Q: What does ωB97M-V//PBE0-D3(BJ) give for the gas-phase reaction BH2(NEtMe) → BH + HNEtMe (remark: not checked against measurements; the saddle lies below the separated products; the program warned about an electronic state)?
A: The enthalpy of activation at 298 K (one step) is 436.6 kJ mol⁻¹, the GTS − G_reactants at 298 K and 1 bar, single step is 437 kJ mol⁻¹, the GTS − G_reactants at 500 K and 1 bar, single step is 437 kJ mol⁻¹ and the GTS − G_reactants at 700 K and 1 bar, single step is 437 kJ mol⁻¹.

Q: What does r2SCAN with semicore states give for an O atom (bonded to 2 Ga and 1 Zn at 1.82 to 2.00 Å) in amorphous InGaZnO4 of low density (5.24 g/cm³) (defect-free, quenched sample 6) (remark: such values missed their lab check; a learned potential made the glass; the sign means little, as η is near 1)?
A: The C_Q(¹⁷O) is 4.42 MHz.

Q: What does r2SCAN+rVV10 give for GeH₄ adsorbed on fluorinated β-Ga₂O₃(010) with 2.9 terminal and 8.7 bridging F per nm² (molecular adsorbate, areal density 0.73 nm⁻²) (remark: not checked against measurements; the surface is metastable, as it has a lower form)?
A: The adsorption energy (negative if bound) is -0.66 eV.

Task: estimate the LDA result for wurtzite Al0.75Sc0.25N with Zn on 4.17% of the cation sites and Zr on 4.17% of the cation sites (stress-free, one quasi-random Al32Sc12Zr2Zn2N48 cell).
Answer: piezoelectrically stiffened longitudinal sound velocity along the c axis 8.52 km/s

Q: What does HISS give for V_O + S near the interface of a-Al₂O₃ on a-In₃GaZn₂O₈ (0.4 Å deep in a-In₃GaZn₂O₈, measured from interface 1) (remark: one site in one model; shallow levels aren't counted; the passivant doesn't stay bonded at the defect; includes a wider rearrangement of the stack)?
A: The equilibrium charge state for EF = E_VBM of a-In₃GaZn₂O₈ is 4 e and the stable charge state at the CBM of amorphous In₃GaZn₂O₈ is 0.00 e.

Task: estimate the r2SCAN result for the antipolar Pbca phase of Hf₀.₅Zr₀.₅O₂ with 6.25% Ce substitution on the cation sublattice (epitaxially strained to the (001) plane of the polar phase at -1% biaxial strain, in its own lowest-energy orientation, single Hf₁₅Zr₁₅Ce₂O₆₄ SQS) (remark: not checked against measurements).
Answer: ΔE relative to the polar Pca2_1 film -14.4 meV per formula unit

Q: What does HSE06 give for a Ru_Al center in alpha-alumina [R3̄c, No. 167] (total spin moment of 2 μB in the -3 charge state and 1 μB in the -4 charge state, with a metastable structure in the -3 charge state) (remark: one charge is never the lowest (negative U); an unsure charge correction; such energies were too low in their lab check)?
A: The vertical photoionisation energy for electron release from charge state -4 is 3.26 eV and the classical (Franck-Condon) emission energy for radiative hole capture at charge -4 is 4.85 eV.

Task: estimate the r2SCAN result for a Ga atom (bonded to 4 O; 2.78 Å from the defect) at interstitial H (charge -1; as a hydroxyl; nearest metals Ga at 2.6 Å, Ga at 2.6 Å, Ga at 2.7 Å, Ga at 2.8 Å and Ga at 2.8 Å) in amorphous In-Ga oxide (In:Ga = 1:5) (remark: not checked against measurements; a learned potential made the glass; metals trap two of the electrons, and in HSE06 such forms are almost never as stable as charge +1; includes a lasting rearrangement of the glass; without the cell's charged background, about 0.2 eV higher per unit of positive charge; with the core hole its sign may differ).
Answer: Ga 1s XPS binding energy shift (initial-state approximation) referenced to the mean of all Ga sites in the defect-free film -0.45 eV and initial-state chemical shift of the Ga 1s XPS binding energy from the same atom's defect-free value 0.03 eV

Q: What does B3LYP-D4/C-PCM give for the fourth intermediate in the aqueous cleavage of the Si-N bond of Si(NH2)2F-NHSiH3 (a cluster model of silicon nitride) by H2F3⁻ (3 further explicit waters, etchant at 1 mol/L, associative path; at this point: adduct)?
A: The internuclear distance of the scissile Si–N bond to the leaving group is 1.787 angstrom, the new-bond length d(Si–O) is 1.737 angstrom and the angle between the newly formed bond and the leaving-group bond is 98 °.

Task: estimate the ωB97M-V//PBE0-D3(BJ) result for the gas-phase reaction Rh(OAc)3 + H2 → RhH(OAc)2 + AcOH (remark: not checked against measurements).
Answer: ΔH(298 K) of reaction 15.0 kJ mol⁻¹, reaction Gibbs free energy at 298 K and 1 bar -3 kJ mol⁻¹, reaction Gibbs free energy at 500 K and 1 bar -15 kJ mol⁻¹ and reaction Gibbs free energy at 700 K and 1 bar -26 kJ mol⁻¹

Q: What does B2GP-PLYP-D3(BJ)//ωB97X-D3(BJ) give for the ReO(NH₂)⁺ + O + 2e⁻ channel in electron ionization of gaseous ReO₂(NH₂) (remark: not checked against measurements)?
A: The thermodynamic energy threshold E_thr at 0 K is 15.34 eV.

Q: What does r2SCAN-D4//ωB97X-D3(BJ) give for gaseous Nb(NMe2)2⁻ (triplet, anion of: bis(dimethylamido)niobium)?
A: The change in electronic energy from triplet to quintet is 0.04 eV.

Task: estimate the r2SCAN result for a freestanding (110) thin film (t = 0.21 nm) of rhodium aluminide [Pm3̄m, No. 221] (number of atomic layers N = 1) (remark: magnetic here, unlike the bulk, perhaps spuriously).
Answer: largest local magnetic moment on any atom 0.58 μ_B, lowest signed atom-resolved magnetic moment (positive along the largest moment) -0.01 μ_B and net total of the atom-resolved magnetic moments (2-atom cell) 0.57 μ_B

Task: estimate the LDA result for Gd-substituted polar orthorhombic ZrO₂ with Gd on 6.25% of cation sites and 1.56% of the O sites vacant to compensate it (biaxially strained (-1%) (111) film, single Zr₃₀Gd₂O₆₃ SQS, coherent polarization reversal through the tetragonal structure) (remark: the same calculation in r2SCAN+rVV10 missed its lab check; real films switch at far lower fields).
Answer: theoretical intrinsic coercivity from the steepest slope of the polarization-reversal path, forward 11.0 MV/cm and intrinsic coercive field from the maximum slope of the switching path, backward 7.7 MV/cm

Q: What does scalar-relativistic ωB97M-V give for an isolated neutral V–Ru atom pair (lowest-lying state found, classical elastic scattering, repulsive part of the interaction, vs. relative kinetic energy) (remark: not checked against measurements)?
A: The transport cross-section σtr at E = 100 eV is 3.54 Å², the transport cross-section σtr at E = 300 eV is 2.33 Å², the transport cross-section σtr at E = 1000 eV is 1.34 Å² and the transport cross-section σtr at E = 3000 eV is 0.697 Å².

Q: What does ωB97X-D3(BJ) give for gaseous Mo(MeCp) (name: (methylcyclopentadienyl)molybdenum)?
A: The shortest Mo–C bond length (central atom to ligand) is 2.318 angstrom and the largest Mo–C separation between centre and ligand is 2.567 angstrom.

Q: What does ωB97M-V//ωB97X-D3(BJ) give for the gas-phase ion-pair formation e⁻ + Y(OMe)3 → Y(OMe)2⁺ + OCH3⁻ + e⁻ (remark: not checked against measurements)?
A: The thermodynamic energy threshold E_thr at 0 K is 8.69 eV.

Task: estimate the rev-vdW-DF2 result for an adlayer of N(CH3)2 on Mo(110) (1.12 nm² cell).
Answer: adlayer energy of formation normalized per adsorbate, 0.9 adsorbates per nm², reference gases CH₄, NH₃ and H₂ 0.54 eV, adlayer energy of formation normalized per adsorbate, 1.8 adsorbates per nm², reference gases CH₄, NH₃ and H₂ 0.54 eV, adlayer energy of formation normalized per adsorbate, 2.7 adsorbates per nm², reference gases CH₄, NH₃ and H₂ 0.57 eV, adlayer energy of formation normalized per adsorbate, 3.6 adsorbates per nm², reference gases CH₄, NH₃ and H₂ 0.57 eV, adlayer energy of formation normalized per adsorbate, 4.5 adsorbates per nm², reference gases CH₄, NH₃ and H₂ 0.78 eV and adlayer energy of formation normalized per adsorbate, 5.3 adsorbates per nm², reference gases CH₄, NH₃ and H₂ 0.92 eV

Task: estimate the r2SCAN result for a Ga atom (bonded to 5 O; to 4 O without the defect; 3.95 Å from the defect) at an O vacancy holding two H (charge +2; as one H on metal and a hydroxyl; the missing O was bonded to 1 In, 1 Ga and 2 Zn; nearest metals Ga at 1.8 Å, Zn at 2.1 Å, In at 2.5 Å, Zn at 2.9 Å and Zn at 3.5 Å) in amorphous multicomponent oxide with In, Ga and Zn cations in a mole ratio of 4:2:3 (remark: not checked against measurements; a learned potential made the glass; without the cell's charged background, about 0.2 eV higher per unit of positive charge; with the core hole its sign may differ).
Answer: Ga 1s XPS binding energy shift (initial-state approximation) referenced to the mean of all Ga sites in the defect-free film 0.14 eV and initial-state chemical shift of the Ga 1s XPS binding energy from the same atom's defect-free value -0.03 eV

Q: What does transition-state theory on r2SCAN+rVV10 give for the reaction SiH2Cl2(g) → SiH2Cl* + Cl* (dissociative adsorption) at the two atoms of one dimer (bare Si and bare Si) on H-passivated Si(001)-2×1, except at the reaction site, with a single subsurface Sn atom just below that site (periodic surface cell, 2.36 nm²) (remark: this method missed its lab check on barriers)?
A: The log10 of the surface reaction rate constant in s⁻¹, starting from the adsorbed state, at 800 °C is 11.5 and the log10 of the surface reaction rate constant in s⁻¹, starting from the adsorbed state, at 1000 °C is 11.5.

Task: estimate the r2SCAN on HSE06 geometries result for interstitial Ge in diamond cubic Si [Fd-3m] (charge +1, spin 1/2, about C3v symmetry, nucleus: Si with 4 Si at 2.38 to 2.40 Å and 1 Ge at 2.71 Å, 2.71 Å from the atom with the most spin) (remark: this charge is never the stable one; probably depends on the cell's size; the isotropic part lacks core polarization).
Answer: isotropic hyperfine interaction with the ²⁹Si nucleus -127 MHz and b(²⁹Si) (A∥ = a + 2b) 1.34 MHz

Task: estimate the ωB97M-V without VV10//ωB97X-D3(BJ) result for gaseous ZrBr4 (name: zirconium tetrabromide) (remark: not checked against measurements).
Answer: mean static electronic polarizability volume α′ 19.0 Å^3

Q: What does r2SCAN with a full core hole give for an O atom (of a hydroxyl; neighbours In at 2.17 Å (which has 5 O), In at 2.29 Å (6 O), In at 2.37 Å (6 O); H at 0.986 Å; 0.99 Å from the defect) at interstitial H (charge +1; as a hydroxyl; nearest metals In at 2.5 Å, Ga at 2.7 Å, In at 2.7 Å, In at 2.8 Å and In at 3.1 Å) in amorphous multicomponent oxide with In, Ga and Zn cations in a mole ratio of 2:1:1 (1 eV broadening, energies calibrated against the measured ZnO peak) (remark: such values missed their lab check; a learned potential made the glass)?
A: The O K-edge XANES onset energy at σ = 0.25 Mb is 533.20 eV, the centroid energy of the O K-edge absorption spectrum between 528 and 548 eV is 539.19 eV, the E_peak (O K-edge XAS, peak 1 of 2) is 536.8 eV and the absorption peak position E_peak at the O K edge (peak 2 of 2) is 546.3 eV.

Q: What does RPBE on r2SCAN geometries give for slip by 1/3[1̄1̄23] on the (112̄2) plane in titanium [P6₃/mmc, No. 194] (remark: not checked against measurements)?
A: The γus (normal relaxation only) is 1082 mJ/m².